First-principles data

NiNp3O10 (P-1) by r²SCAN shifted to the HSE06 gap → direct-transition absorption onset at α = 1 × 10⁴ cm⁻¹ 3.11 eV, computed E_onset − Eg 0.21 eV, direct-transition absorption onset at α = 10 × 10⁴ cm⁻¹ 3.20 eV, direct absorption coefficient at 589 nm 0.00 per μm, maximum theoretical PV efficiency for a 0.5-micrometer-thick absorber (direct absorption only) 4.2 %
trigonal Cs3CaPb2Cl9 (#164) by r²SCAN+rVV10 shifted to the HSE06 gap → direct-transition absorption onset at α = 1 × 10⁴ cm⁻¹ 4.31 eV, computed E_onset − Eg 0.07 eV, direct-transition absorption onset at α = 10 × 10⁴ cm⁻¹ 4.58 eV, direct absorption coefficient at 589 nm 0.00 per μm, maximum theoretical PV efficiency for a 0.5-micrometer-thick absorber (direct absorption only) 0.0 %
orthorhombic KHfON (#29) by r²SCAN shifted to the HSE06 gap → direct-transition absorption onset at α = 1 × 10⁴ cm⁻¹ 4.90 eV, computed E_onset − Eg 0.60 eV, direct-transition absorption onset at α = 10 × 10⁴ cm⁻¹ 5.13 eV, direct absorption coefficient at 589 nm 0.00 per μm, maximum theoretical PV efficiency for a 0.5-micrometer-thick absorber (direct absorption only) 0.0 %
C9H4ClErN2O8 (P-1) by r²SCAN+rVV10 shifted to the HSE06 gap (remark: 4f levels left out) → direct-transition absorption onset at α = 1 × 10⁴ cm⁻¹ 3.89 eV, computed E_onset − Eg 0.00 eV, direct-transition absorption onset at α = 10 × 10⁴ cm⁻¹ 3.92 eV, direct absorption coefficient at 589 nm 0.00 per μm, maximum theoretical PV efficiency for a 0.5-micrometer-thick absorber (direct absorption only) 0.1 %
warwickite-type MgGaO(BO3) by r²SCAN shifted to the HSE06 gap → direct-transition absorption onset at α = 1 × 10⁴ cm⁻¹ 5.44 eV, computed E_onset − Eg 0.15 eV, direct-transition absorption onset at α = 10 × 10⁴ cm⁻¹ 7.08 eV, direct absorption coefficient at 589 nm 0.00 per μm, maximum theoretical PV efficiency for a 0.5-micrometer-thick absorber (direct absorption only) 0.0 %
KAlF4 (P4/mmm) by r²SCAN shifted to the HSE06 gap → direct-transition absorption onset at α = 1 × 10⁴ cm⁻¹ 9.76 eV, computed E_onset − Eg 0.48 eV, direct-transition absorption onset at α = 10 × 10⁴ cm⁻¹ 10.56 eV, direct absorption coefficient at 589 nm 0.00 per μm, maximum theoretical PV efficiency for a 0.5-micrometer-thick absorber (direct absorption only) 0.0 %
monoclinic lithium hydrogen tartrate (#4) by r²SCAN+rVV10 shifted to the HSE06 gap → direct-transition absorption onset at α = 1 × 10⁴ cm⁻¹ 6.40 eV, computed E_onset − Eg 0.07 eV, direct-transition absorption onset at α = 10 × 10⁴ cm⁻¹ 6.46 eV, direct absorption coefficient at 589 nm 0.00 per μm, maximum theoretical PV efficiency for a 0.5-micrometer-thick absorber (direct absorption only) 0.0 %
hexagonal CaGdAgF6 (#174) by r²SCAN shifted to the HSE06 gap → direct-transition absorption onset at α = 1 × 10⁴ cm⁻¹ 6.18 eV, computed E_onset − Eg 0.62 eV, direct-transition absorption onset at α = 10 × 10⁴ cm⁻¹ 7.91 eV, direct absorption coefficient at 589 nm 0.00 per μm, maximum theoretical PV efficiency for a 0.5-micrometer-thick absorber (direct absorption only) 0.0 %
monoclinic LiMoP2O7 (#4) by r²SCAN+U shifted to the HSE06 gap → direct-transition absorption onset at α = 1 × 10⁴ cm⁻¹ 4.51 eV, computed E_onset − Eg 0.65 eV, direct-transition absorption onset at α = 10 × 10⁴ cm⁻¹ 6.40 eV, direct absorption coefficient at 589 nm 0.00 per μm, maximum theoretical PV efficiency for a 0.5-micrometer-thick absorber (direct absorption only) 0.0 %
triclinic C15H11CrNO3 (#2) by r²SCAN+rVV10 shifted to the HSE06 gap → direct-transition absorption onset at α = 1 × 10⁴ cm⁻¹ 3.85 eV, computed E_onset − Eg 0.03 eV, direct-transition absorption onset at α = 10 × 10⁴ cm⁻¹ 3.90 eV, direct absorption coefficient at 589 nm 0.00 per μm, maximum theoretical PV efficiency for a 0.5-micrometer-thick absorber (direct absorption only) 0.2 %
triclinic CrTa2F12 (#2) by r²SCAN+U+rVV10 shifted to the HSE06 gap → direct-transition absorption onset at α = 1 × 10⁴ cm⁻¹ 3.62 eV, computed E_onset − Eg 0.07 eV, direct-transition absorption onset at α = 10 × 10⁴ cm⁻¹ 8.86 eV, direct absorption coefficient at 589 nm 0.00 per μm, maximum theoretical PV efficiency for a 0.5-micrometer-thick absorber (direct absorption only) 0.4 %
NaLiZn2Br6 (C2/c) by r²SCAN+rVV10 shifted to the HSE06 gap → direct-transition absorption onset at α = 1 × 10⁴ cm⁻¹ 4.59 eV, computed E_onset − Eg 0.12 eV, direct-transition absorption onset at α = 10 × 10⁴ cm⁻¹ 5.45 eV, direct absorption coefficient at 589 nm 0.00 per μm, maximum theoretical PV efficiency for a 0.5-micrometer-thick absorber (direct absorption only) 0.0 %
CsLiYBr5 (C2/c) by r²SCAN+rVV10 shifted to the HSE06 gap → direct-transition absorption onset at α = 1 × 10⁴ cm⁻¹ 5.41 eV, computed E_onset − Eg 0.19 eV, direct-transition absorption onset at α = 10 × 10⁴ cm⁻¹ 5.61 eV, direct absorption coefficient at 589 nm 0.00 per μm, maximum theoretical PV efficiency for a 0.5-micrometer-thick absorber (direct absorption only) 0.0 %
TlPbO(AsO4) (C2/c) by r²SCAN shifted to the HSE06 gap → direct-transition absorption onset at α = 1 × 10⁴ cm⁻¹ 3.77 eV, computed E_onset − Eg 0.11 eV, direct-transition absorption onset at α = 10 × 10⁴ cm⁻¹ 4.07 eV, direct absorption coefficient at 589 nm 0.00 per μm, maximum theoretical PV efficiency for a 0.5-micrometer-thick absorber (direct absorption only) 0.3 %
orthorhombic Na2H2P2O7 (#70) by r²SCAN shifted to the HSE06 gap → direct-transition absorption onset at α = 1 × 10⁴ cm⁻¹ 8.05 eV, computed E_onset − Eg 0.85 eV, direct-transition absorption onset at α = 10 × 10⁴ cm⁻¹ 8.93 eV, direct absorption coefficient at 589 nm 0.00 per μm, maximum theoretical PV efficiency for a 0.5-micrometer-thick absorber (direct absorption only) 0.0 %
rhombohedral Li8ThSe6 (#148) by r²SCAN shifted to the HSE06 gap → direct-transition absorption onset at α = 1 × 10⁴ cm⁻¹ 4.07 eV, computed E_onset − Eg 0.21 eV, direct-transition absorption onset at α = 10 × 10⁴ cm⁻¹ 4.25 eV, direct absorption coefficient at 589 nm 0.00 per μm, maximum theoretical PV efficiency for a 0.5-micrometer-thick absorber (direct absorption only) 0.0 %
FeAl2F9 (P-3m1) by r²SCAN+U shifted to the HSE06 gap → direct-transition absorption onset at α = 1 × 10⁴ cm⁻¹ 5.78 eV, computed E_onset − Eg 0.10 eV, direct-transition absorption onset at α = 10 × 10⁴ cm⁻¹ 5.99 eV, direct absorption coefficient at 589 nm 0.00 per μm, maximum theoretical PV efficiency for a 0.5-micrometer-thick absorber (direct absorption only) 0.0 %
monoclinic C14H8Br2 (#4) by r²SCAN+rVV10 shifted to the HSE06 gap → direct-transition absorption onset at α = 1 × 10⁴ cm⁻¹ 3.68 eV, computed E_onset − Eg 0.07 eV, direct-transition absorption onset at α = 10 × 10⁴ cm⁻¹ 3.70 eV, direct absorption coefficient at 589 nm 0.00 per μm, maximum theoretical PV efficiency for a 0.5-micrometer-thick absorber (direct absorption only) 0.6 %
monoclinic KYCoBr6 (#5) by r²SCAN+U+rVV10 shifted to the HSE06 gap → direct-transition absorption onset at α = 1 × 10⁴ cm⁻¹ 4.06 eV, computed E_onset − Eg 0.05 eV, direct-transition absorption onset at α = 10 × 10⁴ cm⁻¹ 4.84 eV, direct absorption coefficient at 589 nm 0.00 per μm, maximum theoretical PV efficiency for a 0.5-micrometer-thick absorber (direct absorption only) 0.0 %
triclinic MgGe4V2O12 (#1) by r²SCAN+U shifted to the HSE06 gap → direct-transition absorption onset at α = 1 × 10⁴ cm⁻¹ 3.32 eV, computed E_onset − Eg 0.08 eV, direct-transition absorption onset at α = 10 × 10⁴ cm⁻¹ 5.60 eV, direct absorption coefficient at 589 nm 0.00 per μm, maximum theoretical PV efficiency for a 0.5-micrometer-thick absorber (direct absorption only) 1.3 %
tetragonal CaMnFeF6 (#102) by r²SCAN+U shifted to the HSE06 gap → direct-transition absorption onset at α = 1 × 10⁴ cm⁻¹ 5.51 eV, computed E_onset − Eg 1.73 eV, direct-transition absorption onset at α = 10 × 10⁴ cm⁻¹ 7.58 eV, direct absorption coefficient at 589 nm 0.00 per μm, maximum theoretical PV efficiency for a 0.5-micrometer-thick absorber (direct absorption only) 0.0 %
α-SrGe(PO4)2 by r²SCAN shifted to the HSE06 gap → direct-transition absorption onset at α = 1 × 10⁴ cm⁻¹ 7.11 eV, computed E_onset − Eg 0.61 eV, direct-transition absorption onset at α = 10 × 10⁴ cm⁻¹ 7.72 eV, direct absorption coefficient at 589 nm 0.00 per μm, maximum theoretical PV efficiency for a 0.5-micrometer-thick absorber (direct absorption only) 0.0 %
Mg2Ni(SeO3)2Cl2 (C2/m) by r²SCAN+U shifted to the HSE06 gap → direct-transition absorption onset at α = 1 × 10⁴ cm⁻¹ 4.52 eV, computed E_onset − Eg 0.14 eV, direct-transition absorption onset at α = 10 × 10⁴ cm⁻¹ 5.08 eV, direct absorption coefficient at 589 nm 0.00 per μm, maximum theoretical PV efficiency for a 0.5-micrometer-thick absorber (direct absorption only) 0.0 %
rhombohedral Ra2AcSbO6 (#148) by r²SCAN shifted to the HSE06 gap → direct-transition absorption onset at α = 1 × 10⁴ cm⁻¹ 5.66 eV, computed E_onset − Eg 0.62 eV, direct-transition absorption onset at α = 10 × 10⁴ cm⁻¹ 6.29 eV, direct absorption coefficient at 589 nm 0.00 per μm, maximum theoretical PV efficiency for a 0.5-micrometer-thick absorber (direct absorption only) 0.0 %
triclinic C13H10CdCl2N6 (#2) by r²SCAN+rVV10 shifted to the HSE06 gap → direct-transition absorption onset at α = 1 × 10⁴ cm⁻¹ 3.86 eV, computed E_onset − Eg 0.10 eV, direct-transition absorption onset at α = 10 × 10⁴ cm⁻¹ 4.18 eV, direct absorption coefficient at 589 nm 0.00 per μm, maximum theoretical PV efficiency for a 0.5-micrometer-thick absorber (direct absorption only) 0.2 %
rhombohedral Sr3Fe2(SeO3)6 (#167) by r²SCAN+U shifted to the HSE06 gap → direct-transition absorption onset at α = 1 × 10⁴ cm⁻¹ 3.51 eV, computed E_onset − Eg 0.01 eV, direct-transition absorption onset at α = 10 × 10⁴ cm⁻¹ 3.69 eV, direct absorption coefficient at 589 nm 0.00 per μm, maximum theoretical PV efficiency for a 0.5-micrometer-thick absorber (direct absorption only) 1.2 %
triclinic BiHP4O12 (#2) by r²SCAN shifted to the HSE06 gap + SOC → direct-transition absorption onset at α = 1 × 10⁴ cm⁻¹ 5.61 eV, computed E_onset − Eg 0.03 eV, direct-transition absorption onset at α = 10 × 10⁴ cm⁻¹ 5.61 eV, direct absorption coefficient at 589 nm 0.00 per μm, maximum theoretical PV efficiency for a 0.5-micrometer-thick absorber (direct absorption only) 0.0 %
Tb2OS2 (P21/c) by r²SCAN shifted to the HSE06 gap (remark: 4f levels left out) → direct-transition absorption onset at α = 1 × 10⁴ cm⁻¹ 3.62 eV, computed E_onset − Eg 0.13 eV, direct-transition absorption onset at α = 10 × 10⁴ cm⁻¹ 4.07 eV, direct absorption coefficient at 589 nm 0.00 per μm, maximum theoretical PV efficiency for a 0.5-micrometer-thick absorber (direct absorption only) 0.8 %
monoclinic Mg(ClO3)2·6H2O (#14) by r²SCAN+rVV10 shifted to the HSE06 gap → direct-transition absorption onset at α = 1 × 10⁴ cm⁻¹ 7.52 eV, computed E_onset − Eg 0.04 eV, direct-transition absorption onset at α = 10 × 10⁴ cm⁻¹ 7.60 eV, direct absorption coefficient at 589 nm 0.00 per μm, maximum theoretical PV efficiency for a 0.5-micrometer-thick absorber (direct absorption only) 0.0 %
Rb2NaAlO3 (C2/m) by r²SCAN shifted to the HSE06 gap → direct-transition absorption onset at α = 1 × 10⁴ cm⁻¹ 5.01 eV, computed E_onset − Eg 0.75 eV, direct-transition absorption onset at α = 10 × 10⁴ cm⁻¹ 5.77 eV, direct absorption coefficient at 589 nm 0.00 per μm, maximum theoretical PV efficiency for a 0.5-micrometer-thick absorber (direct absorption only) 0.0 %
Na2HgGeO4 (Pmn21) by r²SCAN shifted to the HSE06 gap → direct-transition absorption onset at α = 1 × 10⁴ cm⁻¹ 3.18 eV, computed E_onset − Eg 0.34 eV, direct-transition absorption onset at α = 10 × 10⁴ cm⁻¹ 3.62 eV, direct absorption coefficient at 589 nm 0.00 per μm, maximum theoretical PV efficiency for a 0.5-micrometer-thick absorber (direct absorption only) 2.6 %
monoclinic Tl2InPuCl8 (#10) by r²SCAN+rVV10 shifted to the HSE06 gap → direct-transition absorption onset at α = 1 × 10⁴ cm⁻¹ 4.61 eV, computed E_onset − Eg 1.50 eV, direct-transition absorption onset at α = 10 × 10⁴ cm⁻¹ 5.68 eV, direct absorption coefficient at 589 nm 0.00 per μm, maximum theoretical PV efficiency for a 0.5-micrometer-thick absorber (direct absorption only) 0.1 %